the gas-phase dissociative electron attachment e⁻ + GeH2(PH3) → GeH2⁻ + PH3 was studied in CCSD(T)//ωB97X-D3(BJ) (remark: not checked against measurements), where its thermochemical threshold at 0 K equals -0.27 eV.
the gas-phase dissociative electron attachment e⁻ + ZrCl2(OEt) → ZrCl(OEt)⁻ + Cl was studied in ωB97M-V//ωB97X-D3(BJ) (remark: not checked against measurements), where its thermochemical threshold at 0 K equals 4.30 eV.
Within B2GP-PLYP-D3(BJ)//ωB97X-D3(BJ), the polar dissociation of an isolated W(CF3)Cl5 molecule to WCl5⁻ and CF3⁺ by electron impact (remark: not checked against measurements) is found to have a thermochemical threshold at 0 K of 6.83 eV.
Within B2GP-PLYP-D3(BJ)//ωB97X-D3(BJ), the gas-phase dissociative electron attachment e⁻ + GaMe2(SH) → GaMe(SH)⁻ + CH3 (remark: not checked against measurements) is found to have a thermochemical threshold at 0 K of 1.52 eV.
the dissociative attachment of a free electron to GaBrI (gas phase, products GaI⁻ and Br) was studied in CCSD(T)//ωB97X-D3(BJ) (remark: not checked against measurements), where its thermochemical threshold at 0 K equals 1.09 eV.
the gas-phase dissociative electron attachment e⁻ + InCl2(OEt) → InCl(OEt) + Cl⁻ was studied in r²SCAN-D4//ωB97X-D3(BJ) (remark: not checked against measurements), where its thermochemical threshold at 0 K equals 0.04 eV.
Within CCSD(T)//ωB97X-D3(BJ), the gas-phase ion-pair formation e⁻ + CFCl2I → CCl2I⁺ + F⁻ + e⁻ (remark: not checked against measurements) is found to have a thermochemical threshold at 0 K of 8.86 eV.
Within r²SCAN-D4//ωB97X-D3(BJ), the gas-phase dissociative ionization e⁻ + SiH3(iPr-amd) → SiH2(iPr-amd)⁺ + H + 2 e⁻ (iPr-amd: N,N'-diisopropylacetamidinato) (remark: not checked against measurements) is found to have a thermochemical threshold at 0 K of 7.88 eV.
the gas-phase dissociative electron attachment e⁻ + AlCl(OtBu) → Al(OtBu) + Cl⁻ was studied in r²SCAN-D4//ωB97X-D3(BJ) (remark: not checked against measurements), where its thermochemical threshold at 0 K equals -0.28 eV.
the gas-phase dissociative ionization e⁻ + Rh(NMe2)2 → Rh(NMe2) + NMe2⁺ + 2 e⁻ was studied in PBE0-D3(BJ)//ωB97X-D3(BJ) (remark: not checked against measurements; a ground state's spin is unsure; the ion is taken intact, though it has a lower isomer), where its thermochemical threshold at 0 K equals 11.29 eV.
Within B2GP-PLYP-D3(BJ)//ωB97X-D3(BJ), the gas-phase ion-pair formation e⁻ + ZrF4(NMe3) → ZrF3(NMe3)⁺ + F⁻ + e⁻ (remark: not checked against measurements) is found to have a thermochemical threshold at 0 K of 8.90 eV.
Within CCSD(T)//ωB97X-D3(BJ), the GeCl2Br⁺ + Br + 2e⁻ channel in electron ionization of gaseous GeCl2Br2 (remark: not checked against measurements) is found to have a thermochemical threshold at 0 K of 11.47 eV.